Simulation summary

We ran rVV10 on a two-dimensional (2D) nanosheet of PSc2Te2 [No. 166] (3L) and found that its DOS near E_F (about ±0.2 eV) is 0.527 states/eV per atom.